LiMgZnF6 (P42nm, tetragonal) was studied in r2SCAN meta-GGA, where its magnetic moment at the Zn site equals 0.27 μ_B. Within r2SCAN meta-GGA, MgMnCu4 (F-43m, cubic) is found to have a magnetic moment at the Mg site of -0.06 μ_B, a magnetic moment at the Mn site of 4.20 μ_B and a magnetic moment at the Cu site of 0.03 μ_B. Within r2SCAN+rVV10, PaCl4 (I41/a, tetragonal) is found to have a magnetic moment at the Pa site of 0.92 μ_B. Within r2SCAN meta-GGA, YSc6Mg (P-6m2) is found to have a magnetic moment at the Y site of 0.28 μ_B and a magnetic moment at the Mg site of 0.09 μ_B. Within r2SCAN meta-GGA, Zr2V3W (R-3m, rhombohedral) is found to have a magnetic moment at the W site of -0.03 μ_B. NbWFe4 (P-3m1, trigonal) was studied in r2SCAN meta-GGA, where its magnetic moment at the Nb site equals -0.28 μ_B and its magnetic moment at the W site equals 0.14 μ_B. K3Yb(SO4)3 (Cc, monoclinic) was studied in r2SCAN meta-GGA, where its magnetic moment at the Yb site equals 0.93 μ_B. K3LiPu2Se6 (C2/m, monoclinic) was studied in r2SCAN+rVV10, where its magnetic moment at the Pu site equals 4.24 μ_B. AgPuF5 (C2/c, monoclinic) was studied in r2SCAN meta-GGA, where its magnetic moment at the Pu site equals 3.49 μ_B. Within r2SCAN meta-GGA, FePd5Pt2 (Pbam, orthorhombic) is found to have a magnetic moment at the Fe site of 3.58 μ_B and a magnetic moment at the Pt site of 0.40 μ_B. CsK2VF6 (P21/c) was studied in r2SCAN+U, where its magnetic moment at the V site equals 1.54 μ_B. TlPuO (P4/nmm) was studied in r2SCAN meta-GGA, where its magnetic moment at the Pu site equals 4.36 μ_B and its magnetic moment at the O site equals -0.05 μ_B.